- surface obtained by adding 18.2 N atoms per nm² to bare Cu(111), recoil ejection of N from the surface, outermost N atom with 4 N-Cu bonds to the surface, 6.513 eV recoil along the outward surface normal, 0.66 nm² cell, 0 K, single trajectory: r2SCAN molecular dynamics peak pull-back force F_max(N) 4.47 eV/Å, nitrogen height increase Δh at peak force 0.98 Å, θ_exit (from the surface normal, as the N comes clear) 24 degrees, kinetic energy of the outgoing nitrogen atom transverse to the surface normal as it comes free 0.13 eV, slab kinetic energy as the N atom clears the surface 0.35 eV, maximum atomic displacement in the slab as the N atom clears the surface 0.38 Å